First-principles data

r2SCAN run on HgSe (space group Pmn21), (110) surface, 7.8 Å film finished: IP = 5.6 eV; vs experiment: HgSe (F-43m): ionisation energy = 5.8 eV (photoelectric threshold)
rev-vdW-DF2 run on triclinic Zr2Pd3Te10 (space group P-1), neutral Te-site vacancy (V_{Te}) (site 5 of 5), 30-atom cell (remark: doubtful: the average over energy may be far from the value at the Fermi level itself, and can even change the other way) finished: density of electronic states g(E) within roughly 0.4 eV on either side of the Fermi level = 0.471 states/eV per atom
HSE06 run on rhombohedral Sc5Hf3N8 (space group R-3m), As dopant on a N site (As_{N}) (next to 3 Hf and 3 Sc), 1 in 16 finished: density of electronic states g(E) within roughly 0.4 eV on either side of the Fermi level = 0.180 states/eV per atom
MEAM (force field) run on orthorhombic MnFe5Co2 (space group Cmm2) (remark: without LO-TO splitting) finished: highest Γ-point phonon frequency = 289 cm⁻¹